tetragonal AgZn2GaTe4 (space group I-42m, #121)
functional: r2SCAN+rVV10
DOS effective mass of electrons mde: 0.10 m_e
smallest principal value of the conduction-band effective mass tensor: 0.11 m_e
largest principal value of the conduction-band effective mass tensor: 0.11 m_e
splitting between the lowest and next conduction bands at the conduction band minimum: 1.12 eV
density of states effective mass of holes mdh: 0.91 m_e
smallest principal effective mass of holes: 0.51 m_e

monoclinic HgPtS2 (space group C2/m, #12)
functional: HSE06
V/N: 24 Å^3/atom

4H-cadmium dibromide
functional: r2SCAN+rVV10 with independent particles and HSE06's gap, at long wavelengths
zero-frequency birefringence at the independent-particle level: 0.029
static refractive index in the independent-particle approximation: 2.00
expt.: CdBr2 (R-3m): refractive index 1.866 (at 589 nm, least principal value)

monoclinic SiOI2 (space group C2, #5)
functional: r2SCAN+rVV10
magnetization M: 0.0 μ_B/atom